Computed values

With MS1, we obtain for indium on the germanium site (In_Ge) in a sheet of SnGeTe₃ (1 in every 6 substituted) a work function of 4.93 eV.